r2SCAN run on CoRhGe (space group Pnma) finished: formation energy = -0.24 eV/atom
r2SCAN run on Al2GaCo2Mn2SrAs (space group P4mm, No. 99) finished: formation energy = -0.43 eV/atom
r2SCAN run on RuGdLa3I5 (space group P1, No. 1) finished: formation energy = -1.34 eV/atom
r2SCAN+rVV10 run on PdGeAs2 (space group Pna2_1, No. 33) finished: formation energy = -0.25 eV/atom